Computed values

HSE06 ΔSCF on r2SCAN geometries run on In-Ga-O in the amorphous phase (In:Ga at. ratio 3:1), O atom (of a hydroxyl; neighbours In at 2.14 Å (which has 6 O), In at 2.25 Å (6 O), In at 2.27 Å (6 O); H at 0.995 Å; 0.99 Å from the defect) at an O vacancy holding two H (charge +2; as one H on metal and a hydroxyl; the missing O was bonded to 1 In and 2 Ga; nearest metals In at 1.8 Å, Ga at 1.8 Å, Ga at 2.7 Å, Ga at 2.9 Å and Ga at 3.5 Å) (remark: a learned potential made the glass; without the cell's charged background, about 0.2 eV higher per unit of positive charge) finished: O 1s core-level shift (CLS) from the mean O binding energy in the pristine film = 1.35 eV
RPBE ΔSCF on r2SCAN+rVV10 geometries run on clean NiSi(010) surface (indexed in Pnma with b as the shortest axis), O atom (in O3Ru; bonded to Ru, and to Si and Ni of the surface) of reacted RuO4 (split into O3Ru (on Ni and Si) and O (on Si)), coverage = 0.89/nm2 (remark: not checked against measurements; the thin slab distorts; the surface is metastable, as it has a lower form; other products may be lower) finished: O 1s binding energy plus the adsorbate-free surface's work function minus the 1s binding energy of O bonded to Ru in gaseous RuO4 = -4.28 eV
RPBE ΔSCF on r2SCAN+rVV10 geometries run on Ru(0001)-(2×2) with 0.25 ML of O in hcp sites, O atom (bonded to H and C; donating an H bond to O) of intact adsorbed CF3COOH, coverage = 0.99/nm2 (remark: not checked against measurements) finished: ΔBE(O 1s) vs. O bonded to H and C in CF3COOH(g), bare-surface work function added = -2.98 eV
HSE06 ΔSCF run on SiO2 film on the Si(001) substrate, O atom (bonded to 3 Si at 1.76 to 1.85 Å; 1.8 Å from the defect's centre; 4.3 Å into the amorphous SiO2 from the interface) at a Si dangling bond (backed by three O) (charge +1; 3.4 Å into the amorphous SiO2 from the interface) in a stack (remark: atoms' shifts narrowly missed their lab check; one small model of the interface) finished: XPS binding-energy shift of O 1s from the same atom's defect-free value = 2.76 eV
r2SCAN ΔSCF run on amorphous InGaZnO4, O atom (of a hydroxyl; neighbours Ga at 2.08 Å (which has 5 O), Zn at 2.11 Å (4 O), In at 2.19 Å (5 O); H at 0.973 Å; 0.97 Å from the defect) at an O vacancy holding two H (charge +2; as one H on metal and a hydroxyl; the missing O was bonded to 2 In and 1 Ga; nearest metals Ga at 1.8 Å, In at 2.1 Å, In at 3.0 Å, Ga at 3.7 Å and Ga at 3.7 Å) (remark: a learned potential made the glass; without the cell's charged background, about 0.2 eV higher per unit of positive charge) finished: O 1s core-level shift (CLS) from the mean O binding energy in the pristine film = 1.61 eV
PBEsol ΔSCF on HSE06 geometries run on HfO2-covered, indium-terminated InAs(001), O atom (bonded to 4 Hf at 2.11 to 2.24 Å; 3.3 Å into the amorphous HfO2 from the interface) in a stack (remark: atoms' shifts narrowly missed their lab check; one small model of the interface) finished: O 1s chemical shift from the average binding energy in the bulk-like region of the amorphous HfO2 = 0.02 eV, O 1s binding-energy shift in the initial-state approximation, referenced to the mean line inside the amorphous HfO2 layer = 0.09 eV, final-state (relaxation) component of the O 1s chemical shift referenced to the mean peak position inside the amorphous HfO2 = -0.07 eV
HSE06 ΔSCF on r2SCAN geometries run on alpha-Al2O3 (space group R-3c), Sn on Al's site, charge +1, atom: O with 3 Al at 1.85 to 2.02 Å and 1 Sn at 1.97 Å, 2.0 Å from the defect (remark: such values missed their lab check) finished: EB(O 1s) − EB(O 1s, perfect crystal) = 0.88 eV
LAK ΔSCF on r2SCAN geometries run on o-Hf0.5Zr0.5O2 layer with TiN(111) contacts on both sides and a surplus of 5.6 O atoms per nm², O atom (bonded to 3 Ti at 2.19 to 2.21 Å and 2 Zr at 2.32 to 2.39 Å; 3.0 Å from the defect's centre; 1.4 Å outside the electrode's outer plane that the polarization points away from) at C on O's site (1.4 Å outside the electrode's outer plane that the polarization points away from) in a stack (remark: atoms' shifts narrowly missed their lab check; one small model of the interface; the oxide has a head-to-head domain wall) finished: XPS binding-energy shift of O 1s from the same atom's defect-free value = -0.19 eV
HSE06 ΔSCF on r2SCAN geometries run on amorphous oxide with a metal composition of In:Ga:Zn = 5:1:6, O atom (neighbours Ga at 1.87 Å (which has 4 O), Zn at 2.06 Å (4 O), In at 2.16 Å (6 O), In at 2.26 Å (5 O)), pristine, quenched model 2 (remark: not checked against measurements; a learned potential made the glass) finished: O 1s core-level shift (CLS) from the mean O binding energy in the pristine film = 0.03 eV
HSE06 ΔSCF on r2SCAN geometries run on amorphous In-Ga-Zn oxide (In:Ga:Zn = 3:2:1), O atom (neighbours Ga at 1.92 Å (which has 5 O), In at 2.17 Å (6 O), In at 2.20 Å (5 O), In at 2.32 Å (5 O)), defect-free, quenched sample 1 (remark: not checked against measurements; a learned potential made the glass) finished: O 1s core-level shift (CLS) from the mean O binding energy in the pristine film = -0.06 eV
r2SCAN ΔSCF run on AlN (aluminium nitride), interstitial oxygen atom, charge -2, atom: O with 3 Al at 1.79 Å, part of the defect (remark: such values missed their lab check) finished: O 1s core-level binding energy shift relative to substitutional O on the N site in charge state +1 = -5.55 eV, initial-state O 1s binding-energy shift with respect to the O_N defect with charge +1 = -5.91 eV, final-state relaxation contribution to the O 1s BE shift (reference: O on the N sublattice at charge +1) = 0.36 eV
HSE06 ΔSCF on r2SCAN geometries run on monoclinic zirconium oxide, interstitial hydrogen atom complexed with aluminum replacing zirconium, charge -2, atom: O with 1 Al at 1.87 Å and 3 Zr at 2.19 to 2.31 Å, 1.9 Å from the defect (remark: such values missed their lab check) finished: O 1s XPS chemical shift vs. the equivalent site in the defect-free crystal = -0.79 eV, O 1s BE shift referenced to the mean over O sites in the pristine host = -0.54 eV